crystal & space group & method & remark & energy relative to the composition-weighted average of InAl$_2$S$_3$ and InAl$_2$Se$_3$ in their C2/m forms [meV atom⁻¹] \\
\hline
In$_2$Al$_4$Se$_3$S$_3$ & Cm, No. 8 & LDA & doubtful: it includes the strain energy of another functional's geometry & -4.983 \\